Within r2SCAN, a substitutional lutetium dopant (12-fold site) in tungsten [Pm-3n] (1 in 32) (remark: doubtful) is found to have a substitution energy of 2.69 eV.
Pd7ZrAs2 [I4/mmm] was studied in r2SCAN, where its mean density of states in a window of roughly ±0.4 eV centred on EF equals 0.414 states/eV per atom.
A neutral S vacancy (next to 2 Pb and 4 Sn) in Pb2Sn2S3Te [P-1] (32-atom cell, from the pure elements) was studied in LDA (remark: doubtful: it includes the strain energy of another functional's geometry), where its defect formation energy equals 2.27 eV.
A substitutional zinc impurity at the gold site (next to 9 Au and 1 In) in InAu5 [P4/mmm] (1 in 20) was studied in mBEEF (remark: doubtful: it includes the strain energy of another functional's geometry), where its substitution energy equals -0.31 eV.
Within PBEsol, a substitutional aluminum impurity at the nickel site in BiNiAu [F-43m] (1 in 8) (remark: doubtful) is found to have a mean density of states in a window of roughly ±0.4 eV centred on EF of 0.505 states/eV per atom.
A substitutional lead impurity at the aluminum site in AlGa3N2P2 [Amm2] (1 in 4) was studied in HSE06 (remark: doubtful: the moment doesn't fit the electron count, so bands are partly filled on this k-mesh), where its theoretical highest occupied to lowest unoccupied eigenvalue gap equals 0.000 eV, its total spin moment per cell equals 0.750 μ_B and its maximum local spin moment equals 0.152 μ_B.
Within r2SCAN, SnPdNiHf [F-43m] is found to have a crystal density of 11.65 g/cm³, a mean nearest-neighbor separation of 2.776 Å, an average nearest-neighbor distance around Pd (CN = 8) of 2.776 Å and an average nearest-neighbor distance around Ni (CN = 8) of 2.776 Å.
A substitutional aluminum impurity at the lead site (site 1 of 5) in Sn2Pb5S5Se2 [Cm] (1 in 15) was studied in r2SCAN, where its substitution energy equals 0.27 eV.
A substitutional indium impurity at the tin site (site 2 of 4) in Sn4GaAu5 [P1] (1 in 12) was studied in r2SCAN, where its substitution energy equals -0.31 eV.
A (111) film of GaRh3 (about 13 Å thick) was studied in r2SCAN, where its mean density of states in a window of roughly ±0.2 eV centred on EF equals 1.155 states/eV per atom.
Within PBEsol, Li substituting for Mg in MgHfZn2 [Fm-3m] (1 in 8) is found to have a substitution energy of -0.09 eV.
Within PBEsol, RhTiCoSe4(010) surface [Cm] (7.0 Å film) is found to have an EA of 4.98 eV.
Al12V(001) surface [Im-3] (3.8 Å film) was studied in HSE06 (remark: doubtful), where its electron spin polarization in an energy window around EF equals 5.07 %.
Within r2SCAN, Th2Zn17-type Fe17Y2N3 is found to have a unit-cell parameter a of 8.686 Å and a c-axis lattice parameter of 12.60 Å.
Al3AgY4(110) surface [P4/mmm] (12.6 Å film) was studied in r2SCAN+SOC (remark: doubtful: it includes the strain energy of another functional's geometry), where its surface energy σ equals 1.15 J/m².
A substitutional nitrogen impurity at the oxygen site (next to 2 Sc and 1 W) in BiWSc2O8 [Cmmm] (1 in 16) was studied in r2SCAN, where its substitution energy equals 4.97 eV.
mercury sulfide [Pmn21] was studied in HSE06+D3(BJ), where its theoretical largest spacing between adjacent energy levels near the Fermi level equals 1.238 eV and its theoretical highest occupied to lowest unoccupied eigenvalue gap equals 1.238 eV. In the lab, HgS (α (trigonal)) shows a band gap of 2.0 eV.
A substitutional sodium impurity at the lithium site in layered lithium niobite (1 in 8) was studied in SevenNet-l3i5 (machine-learned potential), where its substitution energy equals 0.69 eV.
Within PBEsol, a substitutional rhodium impurity at the strontium site (4-fold site) in strontium hafnate [Cmcm] (1 in 8) is found to have a total spin moment per cell of 3 μ_B and a maximum local spin moment of 2.040 μ_B.
Within SevenNet-0 (machine-learned potential), In5MgO8 [F-43m] is found to have a mean atomic volume of 14.1 A^3/atom.
A neutral La vacancy in La2Pd4Zn3In [P-4m2] (30-atom cell) was studied in HSE06, where its mean density of states in a window of roughly ±0.4 eV centred on EF equals 0.461 states/eV per atom.
A (11-20) film of ruthenium monoboride (about 7 Å thick, with Fe for the outermost Ru) was studied in HSE06, where its net magnetic moment μ equals 0.38 Bohr magnetons per atom.
Within PBEsol, MoKCs2Br6 [Fm-3m] is found to have an enthalpy of formation of -1.43 eV atom⁻¹.
Zr8Si [I4/mmm] was studied in MS-B86bl (remark: doubtful: it includes the strain energy of another functional's geometry), where its enthalpy of formation equals -0.15 eV atom⁻¹.
A substitutional cadmium impurity at the palladium site in Pd2Ti [I4/mmm] (1 in 18) was studied in PBEsol, where its mean density of states in a window of roughly ±0.4 eV centred on EF equals 0.613 states/eV per atom.
Within PBEsol, Al6CoRh2Ru3 [Immm] is found to have a bulk modulus B of 213 GPa.
Within PBEsol, a (001) film of NbTa4C5 (about 9 Å thick, with V for the outermost Ta) is found to have a mean density of states in a window of roughly ±0.2 eV centred on EF of 0.547 states/eV per atom.
Within PBEsol, a substitutional iron impurity at the aluminum site in sodalite-type tetracalcium trialuminate (1 in 12) (remark: doubtful: two programs disagree under PBEsol) is found to have a substitution energy of 4.99 eV.
La2CaSbN [P4/mmm] was studied in HSEsol, where its mean density of states in a window of roughly ±0.4 eV centred on EF equals 0.520 states/eV per atom.
Within PBEsol, neutral zirconium on the titanium site (site 3 of 5) in Ti6Zr2Si7Ge [Cm] (32-atom cell) is found to have a mean density of states in a window of roughly ±0.4 eV centred on EF of 0.381 states/eV per atom.
Within PBEsol+DMFT, a neutral missing oxygen atom (next to 2 Fe and 2 Zr) in ZrFe2O5 [Cmcm] (48-atom cell) is found to have a highest long-lived on-site d-electron moment in the paramagnetic (PM) phase of 4.750 μ_B and a maximum instantaneous local moment of a d shell of 4.773 μ_B.
Sn4Ni2Pd [C2/m] was studied in r2SCAN+SOC, where its mean density of states in a window of roughly ±0.2 eV centred on EF equals 0.363 states/eV per atom.